Calculations on Mg4Bi (P-3m1) with BEEF-vdW (remark: doubtful) yield a DOS near E_F (about ±0.2 eV) of 0.475 states/eV per atom.

With HSE12, we obtain for Ta4ZnPd5 (Cmmm) a DOS near E_F (about ±0.2 eV) of 0.571 states/eV per atom.

Calculations on W3Mo3SnGe (R3) with PBEsol yield a DOS near E_F (about ±0.2 eV) of 0.497 states/eV per atom, a Hill shear modulus of 120.9 GPa, a Young's modulus E in the Hill approximation of 313.4 GPa, a stiffness matrix element C11 of 411.8 GPa, a stiffness matrix element C12 of 171.3 GPa and a stiffness matrix element C13 of 188.1 GPa.

With WC, we obtain for InGa (P-6m2) a DOS near E_F (about ±0.2 eV) of 0.437 states/eV per atom, an average Fermi velocity of 13.60 10⁵ m/s, a direction-averaged ω_p of 10.19 eV, an in-plane Drude plasma frequency of 9.904 eV, a ħω_p,c of 10.75 eV and a (ρλ)_avg over directions of 6.979 10⁻¹⁶ Ω m².

With r²SCAN, we obtain for L12 TaRh3 (+2.4% axial strain in the [001] direction) a DOS near E_F (about ±0.2 eV) of 0.503 states/eV per atom, an average Fermi velocity of 5.467 10⁵ m/s, an E_strained − E_unstrained of 8.380 meV atom⁻¹ and a σ_uniaxial (tensile > 0) of 7.759 GPa.

With LAK, we obtain for CdRhNiPb (F-43m) a DOS near E_F (about ±0.2 eV) of 0.929 states/eV per atom and an average Fermi velocity of 3.560 10⁵ m/s.

Calculations on YAu2Ge2 (I4/mmm) (lattice fixed to that of YPd2Ge2) with r²SCAN yield a DOS near E_F (about ±0.2 eV) of 0.227 states/eV per atom.

With r²SCAN, we obtain for ScNbRu4 (F-43m) (lattice fixed to that of ScNbCo4) a DOS near E_F (about ±0.2 eV) of 0.914 states/eV per atom.

Calculations on LaNiGe (P-6m2) with r²SCAN yield a DOS near E_F (about ±0.2 eV) of 0.859 states/eV per atom, an average Fermi velocity of 3.173 10⁵ m/s, a direction-averaged ω_p of 3.949 eV, an in-plane Drude plasma frequency of 4.606 eV, a ħω_p,c of 2.086 eV and a (ρλ)_avg over directions of 13.84 10⁻¹⁶ Ω m².

Calculations on Au2InPdSb2 (R3m) with LDA yield a DOS near E_F (about ±0.2 eV) of 0.488 states/eV per atom.

With PBEsol, we obtain for Ga2Al2AsSb3 (P3m1) a DOS near E_F (about ±0.2 eV) of 0.036 states/eV per atom, a Hill shear modulus of 29.98 GPa, a Young's modulus E in the Hill approximation of 76.15 GPa, a stiffness matrix element C11 of 97.37 GPa, a stiffness matrix element C12 of 37.19 GPa and a stiffness matrix element C13 of 27.11 GPa.

With SCAN+rVV10, we obtain for W2VSi2C5 (P3m1) a DOS near E_F (about ±0.2 eV) of 0.304 states/eV per atom.